* KCuTe (No. 129): PET-OMAD-S (machine-learned potential) formation energy -0.50 eV per atom
* chalcopyrite Al0.5Ga0.5N: vdW-DF-C09 (remark: doubtful: it includes the strain energy of another functional's geometry) formation energy -1.24 eV per atom
* HgBeS2 (No. 160): DFT-PBEsol formation energy -0.49 eV per atom
* AuBiIn (No. 216): DFT-PBEsol formation energy -0.08 eV per atom
* Ti3MoAl2N2 (No. 156): DFT-PBEsol formation energy -1.06 eV per atom
* ordered Sn0.375Ge0.625 (No. 215): PET-OMAD-S (machine-learned potential) formation energy 0.04 eV per atom
* beta-Mg3As2: PET-OMat-S (machine-learned potential) formation energy -0.59 eV per atom; vs lab value: Mg3As2 (phase not stated): formation enthalpy = -0.77 eV/atom (298 K)
* LiBeSb (No. 129): PET-OMat-S (machine-learned potential) formation energy -0.22 eV per atom
* HfNb3B8 (No. 191): RPBE (remark: doubtful: it includes the strain energy of another functional's geometry) formation energy -0.81 eV per atom
* ScCuS2 (No. 156): DFT-r2SCAN formation energy -1.53 eV per atom
* WGeTa (I4mm): DFT-r2SCAN formation energy 0.07 eV per atom
* NbTiMo (No. 107): SevenNet-l3i5 (machine-learned potential) formation energy -0.11 eV per atom
* NbMo2Pt (No. 131): r²SCAN+SOC (remark: doubtful: it includes the strain energy of another functional's geometry) formation energy -0.22 eV per atom
* InAl2P2As (P3m1): PET-MAD-S 1.6 (machine-learned potential) formation energy -0.55 eV per atom
* CaYGeH (P-6m2): DFT (LDA) formation energy -0.57 eV per atom
* MgGeN2 (P3m1): SevenNet-l3i5 (machine-learned potential) formation energy -0.41 eV per atom
* Mg6Bi3Sb (No. 8): DFT-PBEsol formation energy -0.27 eV per atom
* ordered Hf0.5Zr0.5C (No. 123): DFT-r2SCAN formation energy -1.10 eV per atom
* CoNi3Al4 (No. 229): DFT-PBE (remark: doubtful: it includes the strain energy of another functional's geometry) formation energy -0.62 eV per atom
* CaNi2P2 (No. 139): DFT-PBEsol formation energy -0.94 eV per atom
* WTaCuAl5 (No. 123): MACE-MPA-0 (machine-learned potential) formation energy -0.16 eV per atom
* TiRuIrAl (No. 216): PET-OMAD-S (machine-learned potential) formation energy -0.96 eV per atom
* RuAgCu2 (No. 123): DFT-PBEsol formation energy 0.33 eV per atom
* TaWTi2 (No. 216): SevenNet-l3i5 (machine-learned potential) formation energy -0.11 eV per atom
* WSiC2 (No. 115): SevenNet-0 (machine-learned potential) formation energy 0.22 eV per atom
* TaGeSi (No. 129): DFT-r2SCAN formation energy -0.25 eV per atom
* WSi3C4 (No. 156): DFT (LDA) formation energy 0.04 eV per atom
* ZrIn3N4 (No. 221): DFT-PBE formation energy -0.06 eV per atom
* Ga2AlAs2Sb (I-4m2): PET-OMAD-S (machine-learned potential) formation energy -0.27 eV per atom
* PdPtSn2 (No. 164): DFT (LDA) (remark: doubtful: it includes the strain energy of another functional's geometry) formation energy -0.53 eV per atom
* Pb2MgS2Se (P-3m1): rev-vdW-DF2 formation energy -0.87 eV per atom
* ZrTi2TaN4 (No. 99): DFT-PBEsol formation energy -1.68 eV per atom